First-principles data

When monoclinic Pb16Tm7LuSb8O48 [C2] is calculated with r2SCANh (remark: 4f levels left out), the calculated band gap with spin-orbit coupling is 3.75 eV.